Computed values

rev-vdW-DF2 gives the formation of SiBr$_2$* and Cl* from adsorbed SiBr$_2$Cl on (010)-oriented ScSi with Sc/Si surface termination (Miller indices for c < a < b) (remark: the barrier may be too low, as DFT didn't follow the whole path) a d(Cl–Si) at the transition state for the bond being cleaved of 2.58 Å, a TS imaginary mode frequency with a frozen slab (absolute value) of 17 cm-1, a Q$_{ads}$^TS (Bader, net) of -1.22 e and a change in forward activation energy on including zero-point energy of -0.01 eV.